First-principles data

formula & symmetry & case & functional & remark & result \\
\hline
Hf2TaSnS8 & P3m1 & neutral Sn on the Hf site (Sn_Hf) (site 1 of 2), 48-site supercell & TASK & doubtful: the average over energy may be far from the value at the Fermi level itself, and can even change the other way & density of electronic states g(E) within roughly 0.4 eV on either side of the Fermi level 0.161 states/eV per atom \\
Mg3ZnSe4 & P-43m & - & SOGGA & - & isotropic shear modulus μ (Hill approximation) 16.38 GPa; VRH-averaged elastic modulus E 44.48 GPa; elastic modulus C11 64.87 GPa; elastic modulus C12 46.00 GPa \\
(001) La2WN4 surface & Fddd & film thickness 16.4 Å & HSE & - & average nearest-neighbor distance 2.026 Å; slab thickness d between the centres of the outermost atoms 14.77 Å; minimum nearest-neighbour distance 1.855 Å \\
(110) RuPtZnAl surface & F-43m & film thickness 12.7 Å & rev-vdW-DF2 & - & work function φ 5.09 eV \\
FeCo3B4 & Cm & - & PBEsol+DMFT & - & calculated energy band gap 0.00 eV \\
(101) TaCo4Al5 surface & P4/mmm & film thickness 11.1 Å & DFT-LDA & - & density of electronic states g(E) within roughly 0.2 eV on either side of the Fermi level 0.666 states/eV per atom \\
YRhPdIn & F-43m & neutral In on the Rh site (In_Rh), 32-site supercell & r²SCAN & - & density of electronic states g(E) within roughly 0.4 eV on either side of the Fermi level 0.529 states/eV per atom \\
(100) Pt4Ag surface & I4/m & film thickness 9.4 Å & HSE & - & density of electronic states g(E) within roughly 0.2 eV on either side of the Fermi level 0.839 states/eV per atom \\